Simulation summary

| crystal | space group | method | result |
|---|---|---|---|
| Ba2EuNbO6 | C2/c | r2SCAN | other spins edge below the valence band top 0.72 eV; other spins edge above the conduction band bottom 2.44 eV |
| Tl2TiF6 | P-3m1 | r2SCAN | elastic constant (C11) 53.7 GPa; elastic constant (C12) 33.5 GPa; elastic constant (C13) 24.5 GPa; elastic constant (C33) 44.1 GPa; elastic constant (C44) 12.7 GPa; elastic constant (C14) -3.0 GPa |
| indium fluoride InF3 | Pm-3m | r2SCAN | field gradient Vzz (In) 0.00 ×10²¹ V/m²; field gradient Vzz (F) 14.2 ×10²¹ V/m²; field gradient's asymmetry (F) 0.00 |
| BiOAt | P4/nmm | r2SCAN+rVV10 shifted to the HSE06 gap | refractive index at long wavelengths 2.86; electronic permittivity 8.19; refractive index at 589 nm 3.27; birefringence at long wavelengths 0.266; birefringence at 589 nm 0.478; onset of direct absorption at 1 per μm 2.04 eV |
| double perovskite WNiCa2O6 | - | r2SCAN+U | elastic constant (C11) 256 GPa; elastic constant (C12) 117 GPa; elastic constant (C13) 105 GPa; elastic constant (C22) 258 GPa; elastic constant (C23) 110 GPa; elastic constant (C33) 267 GPa |
| Hf-Mn-Zn compound Hf2MnZn6 | P-3m1 | r2SCAN | energy of formation -0.18 eV per atom |
| platinum gallium sulfide PtGaS | P21 | r2SCAN | computed least direct gap 0.41 eV; computed band gap with spin-orbit coupling 0.34 eV |
| perovskite ScCeO3 | - | r2SCAN+U | bulk over shear modulus 1.98; longitudinal sound speed 6.93 km/s; transverse sound speed 3.81 km/s; mean sound speed 4.24 km/s; Debye temperature 535 K; minimum lattice thermal conductivity 1.5 W/(m K) |